First-principles data

| crystal | space group | system | method | result |
|---|---|---|---|---|
| PbZn₃Se₂Te₂ | Pmm2 | - | HSE06 | theoretical energy band gap 1.32 eV |
| TaWMo₂Se₈ | P6̄m2 | +1.5% (0001) biaxial strain | LDA | theoretical energy band gap 0.00 eV |
| PdSiS | Pca2₁ | - | BEEF-vdW | atomic volume 17.0 A^3/atom |
| Cd₂Zn₄Se₃Te₃ | P3m1 | - | MS-B86bl | hole effective mass mh* harmonically averaged over directions 0.244 mₑ |
| Mg₄IrPtIn₂ | P6̄m2 | - | PBEsol | atomic volume 19.2 A^3/atom |
| TiVO₄ | Pmmm | - | MACE-MPA-0 (machine-learned potential) | B0 192 GPa |
| YPtSiGe | Cmcm | - | r2SCAN | density 8.508 g cm⁻³; mean nearest-neighbour distance 2.608 Å |
| Ag₇Al | Fmmm | +1.5% [010]/[100] shear strain | HSE06 | density of states within about 0.2 eV of the Fermi energy 0.216 states/eV per atom; strain energy per atom 0.561 meV/atom; shearing stress 0.684 GPa |
| Ta4Fe2NiPdSn4 | I-4 | - | MACE-MPA-0 (machine-learned potential) | B0 188 GPa |
| LaClAt₂ | R3m | - | PET-MAD-S 1.6+D3(BJ) (machine-learned potential) | B0 19 GPa |
| Ru₂Ir₉Co | P4/mmm | +1.2% (001) biaxial strain | MS1 | theoretical energy band gap 0.00 eV |
| RhNiZnGa | F4̄3m | +2.4% (110) biaxial strain | PBEsol+DMFT | maximum PM-phase persistent d-shell moment 0.076 Bohr magnetons; largest instantaneous d-shell moment m_inst 1.105 Bohr magnetons; effective mass enhancement 1.222 |